Calculated properties

| compound | space group | case | theory | cell volume per atom [Å³ per atom] |
|---|---|---|---|---|
| Al2NP | P-4m2 | - | r2SCAN+rVV10 | 14.7 |
| Cr4 F13 Na1 | I-4, tetragonal | - | PBE+U | 11.5 |
| As2 P1 Tl1 Zn3 | P-6m2, hexagonal | -0.5% biaxial strain parallel to (0001) | optB88-vdW | 22.8 |
| B1 In1 N2 | P-6m2, hexagonal | - | vdW-DF2 | 17.4 |